Computed values

PBEsol on r²SCAN+rVV10 geometries predicts that a free-standing (010) film of 7 cation layers cut from monoclinic (P21/c) HfO2 (bare) (remark: not checked against measurements) has a γ_surf (mean of both faces) of 1.5 J m-2, a ΔE_tot w.r.t. the bulk P21/c phase of 353.6 meV per cation and an absolute difference in E_vac between the top and bottom surfaces of 0.00 eV.